| crystal | case | method | remark | length of the reacting Ru–O bond in the transition-state structure [Å] | length of the reacting Ru–Ti bond in the transition-state structure [Å] | length of the reacting O–Ti bond in the transition-state structure [Å] |
|---|---|---|---|---|---|---|
| clean (100) surface of TiN | reaction RuO4 → RuO3* + O* at a full inhibitor layer of N,N-dimethylaniline (bound by PhNMe2 → C8H10N* + ½ H2; 2.2 per nm²), supercell area of 1.78 nm² | r2SCAN+rVV10 | an unconfirmed saddle; its electronic state is in doubt | 2.85 | 3.34 | 3.46 |